First-principles data

trigonal LiV3S4 (P-3m1), double counting: fixed, kelvin: 600 by PBEsol+DMFT at 600 K with a fixed double counting => DMFT magnetic-ion character of the band-edge states (lesser of the two edge values, 0 if there is no gap or a broad band defines it) 0.0 %
cubic Fe3Co4Al (Im-3m), double counting: fixed, kelvin: 1200 by PBEsol+DMFT at 1200 K with a fixed double counting => DMFT magnetic-ion character of the band-edge states (lesser of the two edge values, 0 if there is no gap or a broad band defines it) 0.0 %
V5GaSb2 (I4/mcm), double counting: fixed, kelvin: 600 by PBEsol+DMFT at 600 K with a fixed double counting => DMFT magnetic-ion character of the band-edge states (lesser of the two edge values, 0 if there is no gap or a broad band defines it) 0.0 %
cubic Ac2CuNiO6 (Fm-3m), double counting: fixed, kelvin: 600 by PBEsol+DMFT at 600 K with a fixed double counting => DMFT magnetic-ion character of the band-edge states (lesser of the two edge values, 0 if there is no gap or a broad band defines it) 0.0 %
orthorhombic FeOF (Pca21), double counting: following, kelvin: 600 by PBEsol+DMFT at 600 K => DMFT magnetic-ion character of the band-edge states (lesser of the two edge values, 0 if there is no gap or a broad band defines it) 40 %
tetragonal Zr3Fe4Ge4 (I4/mmm), double counting: fixed, kelvin: 600 by PBEsol+DMFT at 600 K with a fixed double counting => DMFT magnetic-ion character of the band-edge states (lesser of the two edge values, 0 if there is no gap or a broad band defines it) 0.0 %
hexagonal VS (P63/mmc), double counting: following, kelvin: 600 by PBEsol+DMFT at 600 K => DMFT magnetic-ion character of the band-edge states (lesser of the two edge values, 0 if there is no gap or a broad band defines it) 86 %
rhombohedral Ba3MnTc2O9 (R-3m), double counting: following, kelvin: 600 by PBEsol+DMFT at 600 K => DMFT magnetic-ion character of the band-edge states (lesser of the two edge values, 0 if there is no gap or a broad band defines it) 60 %
rhombohedral CoNi (R-3m), double counting: fixed, kelvin: 600 by PBEsol+DMFT at 600 K with a fixed double counting => DMFT magnetic-ion character of the band-edge states (lesser of the two edge values, 0 if there is no gap or a broad band defines it) 0.0 %
tetragonal Ni3Pd4H2 (I-4m2), double counting: fixed, kelvin: 600 by PBEsol+DMFT at 600 K with a fixed double counting => DMFT magnetic-ion character of the band-edge states (lesser of the two edge values, 0 if there is no gap or a broad band defines it) 0.0 %
orthorhombic MgCr2O4 (Cmcm) by PBEsol+DMFT at 600 K => DMFT magnetic-ion character of the band-edge states (lesser of the two edge values, 0 if there is no gap or a broad band defines it) 80 %, site-averaged persistent magnetic moment μ_Cr in DMFT 2.9 μB
double perovskite BaYMn2O6 (C2/m) by PBEsol+DMFT at 600 K => DMFT magnetic-ion character of the band-edge states (lesser of the two edge values, 0 if there is no gap or a broad band defines it) 0.0 %, site-averaged persistent magnetic moment μ_Mn in DMFT 3.4 μB
tetragonal CsFeO2 (I-42d), double counting: following, kelvin: 600 by PBEsol+DMFT at 600 K => DMFT magnetic-ion character of the band-edge states (lesser of the two edge values, 0 if there is no gap or a broad band defines it) 43 %
hexagonal LuCo5 (P6/mmm), double counting: fixed, kelvin: 600 by PBEsol+DMFT at 600 K with a fixed double counting => DMFT magnetic-ion character of the band-edge states (lesser of the two edge values, 0 if there is no gap or a broad band defines it) 0.0 %, site-averaged persistent magnetic moment μ_Co in DMFT 0.7 μB
CoHf(BO3)2 (R-3), double counting: following, kelvin: 600 by PBEsol+DMFT at 600 K => DMFT magnetic-ion character of the band-edge states (lesser of the two edge values, 0 if there is no gap or a broad band defines it) 1 %, site-averaged persistent magnetic moment μ_Co in DMFT 2.9 μB
rhombohedral Y2Co9Ni8 (R-3m), double counting: fixed, kelvin: 600 by PBEsol+DMFT at 600 K with a fixed double counting => DMFT magnetic-ion character of the band-edge states (lesser of the two edge values, 0 if there is no gap or a broad band defines it) 0.0 %